DFT results

Within r2SCAN+rVV10, an InGe2As(010) slab in Pmm2, #25 is found to have a surface energy of 0.69 J/m2.
Within HSE06, Sr10O(AsO4)6 in P-6 is found to have a calculated E_g (direct) of 3.48 eV.
Within r2SCAN, FeCo3Be4 in Im-3m, #229 is found to have a shear modulus μ of 106 GPa and a modulus of elasticity of 270 GPa.
Within PBEsol, Pd5SnGe2 in I4/mcm, #140 is found to have an atomic volume of 15.4 Å³/atom.
HgTiMoO6 in Pbcn was studied in r2SCANh, where its E_form equals -2.10 eV atom⁻¹.
Within HSE06, Cu2SiO4 in I41/amd (temperature: 300) (remark: without scattering by spins) is found to have a largest eigenvalue of the κ_l tensor at 300 K (HSE06 + BTE) of 25.90 W/(m·K), a mean phonon thermal conductivity κ_ph at 300 K for isotopically pure material (Boltzmann transport, HSE06) of 19.57 W/(m·K), an a-axis lattice thermal conductivity at 300 K (BTE, HSE06) of 25.90 W/(m·K), a lattice contribution to the thermal conductivity along b at 300 K (Boltzmann transport, HSE06 hybrid functional) of 25.90 W/(m·K) and a κ_L along c at 300 K (HSE06, phonon BTE) of 5.57 W/(m·K).
Within r2SCAN, scandium monocarbide in R-3c, #167 is found to have an E_form of -0.52 eV atom⁻¹.
CsYHf2O6 in P2/m, #10 was studied in r2SCAN0, where its calculated VBM–CBM gap equals 5.57 eV.